Simulation summary

compound & symmetry & case & method & remark & result \\
\hline
orthorhombic HfO$_{2}$ (hafnium oxide) & Pca2$_{1}$ & substitutional Al impurity at the Hf site neighboring a substitutional N impurity at the O site, most stable geometry for each charge state & HSE06 hybrid DFT & the supercell may bias an open shell's anisotropy; not checked against measurements & minimum principal component of the elastic dipole tensor, charge state -1, Fermi level at the valence band maximum (positive for expansion) -4.9 eV; elastic dipole P$_{mid}$ (intermediate eigenvalue, positive for outward expansion of the crystal), charge -1, E$_{F}$ = VBM -2.9 eV; largest eigenvalue of the defect force-dipole tensor at charge -1, with the Fermi level at the valence band edge (positive when the defect expands the lattice) 4.2 eV \\
4H-silicon carbide & - & substitutional Sb impurity at the Si site neighboring a Si monovacancy, at the global minimum of its migration energy profile & DFT (PBEsol) & a rival form or path lies close; the supercell may bias an open shell's anisotropy; not checked against measurements & minimum principal component of the elastic dipole tensor, charge state +1, Fermi level at the valence band maximum (positive for expansion) -16.8 eV; elastic dipole P$_{mid}$ (intermediate eigenvalue, positive for outward expansion of the crystal), charge +1, E$_{F}$ = VBM -1.3 eV; largest eigenvalue of the defect force-dipole tensor at charge +1, with the Fermi level at the valence band edge (positive when the defect expands the lattice) 10.7 eV \\
corundum (alumina) & - & interstitial Si atom, at the global minimum of its migration energy profile & HSE06 hybrid DFT & not checked against measurements & lowest principal value of the force dipole tensor at defect charge q = 0 (positive when it dilates the crystal) 39.5 eV; intermediate eigenvalue of the elastic dipole tensor in charge state 0 (positive for lattice expansion) 39.5 eV; largest principal value of the elastic dipole tensor in charge state 0 (positive for lattice expansion) 54.4 eV \\